Interstitial H (charge 0; as H on metal; nearest metals Zn at 1.7 Å, Ga at 2.4 Å, In at 2.7 Å, Zn at 2.8 Å and Ga at 2.9 Å) in a-InGaZnO4 was studied in r2SCAN (remark: not checked against measurements; a learned potential made the glass; the structure isn't a minimum in HSE06; this form is never the stable one in HSE06), where its standard deviation of the complete electron paramagnetic resonance line shape from hyperfine coupling to indium, gallium and hydrogen nuclei equals 15.6 mT, its standard deviation of the full EPR spectrum due to In, Ga and H hyperfine splittings excluding the largest-contributing nucleus equals 6.3 mT and its spin participation ratio (as a fraction of a cell of about 170 atoms) equals 0.036.